According to r²SCAN, orthorhombic V5Rh6Zn (#71) has a number of 3d electrons per vanadium atom in filled states of 3.8, a V 3d-band center vs. E_F (occupied states) of -2.10 eV, a number of 4d electrons per rhodium atom in filled states of 8.3, a Rh 4d-band center vs. E_F (occupied states) of -3.18 eV, a number of 3d electrons per zinc atom in filled states of 9.9 and a Zn 3d-band center vs. E_F (occupied states) of -7.24 eV.
At the r2SCAN+U level, orthorhombic Sr2YCo2GaO7 (#46) shows a number of 4d electrons per yttrium atom in filled states of 1.2, a band center ε_4d − E_VBM of occupied Y states of -3.73 eV, a number of 3d electrons per cobalt atom in filled states of 7.2, a band center ε_3d − E_VBM of occupied Co states of -3.23 eV, a number of 4s electrons per gallium atom in filled states of 0.5 and a band center ε_4s − E_VBM of occupied Ga states of -6.92 eV.
At the r²SCAN level, NbNi4Ga (C2/m) shows a number of 4p electrons per gallium atom in filled states of 2.6 and a Ga 4p-band center vs. E_F (occupied states) of -3.95 eV.
At the r2SCAN+U+rVV10 level, Ba2CoBr6 (P21/c) shows a number of 5p electrons per barium atom in filled states of 6.0, a band center ε_5p − E_VBM of occupied Ba states of -11.44 eV, a number of 3d electrons per cobalt atom in filled states of 7.3, a band center ε_3d − E_VBM of occupied Co states of -3.25 eV, a number of 4p electrons per bromine atom in filled states of 5.7 and a band center ε_4p − E_VBM of occupied Br states of -1.50 eV.